Formula & Symmetry & Case & Theory & Calculated E$_g$ [eV] & lab value \\
\hline
tetragonal Ba$_3$PtO$_4$ & I4/mmm & - & r2SCAN+rVV10 & 2.10 & - \\
ZrNbCN & P21/m & - & HISS & 0.00 & - \\
Rb2NaAlF6 & P-3m1 & - & DD-r2SCANH+SOC & 12.57 & - \\
3R-NbS2 & R3m & +4.5% shear strain between [11-20] and [0001] & HSE06+D3(BJ) & 0.00 & unstrained NbS2 (2H, P63/mmc): band gap 0 eV (a metal, no gap) \\